Simulation summary

[PET-OMAD-S (machine-learned potential)] SrSn₄SeS₄ (#44) (remark: doubtful: the cell and its end members may not have kept one structure): mixing energy relative to SrSn₄Se₅ and SrSn₄S₅ in the Immm structure = -2.752 meV atom⁻¹